rhombohedral Lu4Sn3GeO14 (space group R-3m, no. 166) by PBEsol => mean electron mass 0.31 m_e
orthorhombic Rb2PdO2 (space group Immm, no. 71) by LDA => mean electron mass 1.97 m_e
monoclinic USb2O6 (space group C2/m, no. 12), 2D sheet, 2 layers by r²SCAN+D3(BJ) (remark: doubtful) => mean electron mass 4.53 m_e
BaBiS2F (space group P4/nmm) by PBEsol => mean electron mass 0.18 m_e
monoclinic BiGaO3 (space group P21/c, no. 14) by vdW-DF-C09 => mean electron mass 1.19 m_e
orthorhombic Ti3Pt3Ge2Si (space group Imm2, no. 44) by PBEsol (remark: doubtful) => mean electron mass 0.53 m_e
K2MnCl4Br2 (space group I4/mmm) by vdW-DF-C09 => mean electron mass 0.77 m_e
monoclinic MgVI4 (space group P2/m, no. 10), 2D sheet, 1 layer by r²SCAN+D3(BJ) (remark: doubtful) => mean electron mass 1.05 m_e
orthorhombic AlIn2As3 (space group Cmc21, no. 36) by HSE06 => mean electron mass 0.07 m_e
ZrMoN2 (space group P31m) by HSE06 => mean electron mass 0.50 m_e
monoclinic NbTeI3 (space group P2/c, no. 13) by rev-vdW-DF2 => mean electron mass 0.93 m_e
monoclinic Mg6STe3Se2 (space group C2/m, no. 12) by N12 (remark: doubtful) => mean electron mass 0.26 m_e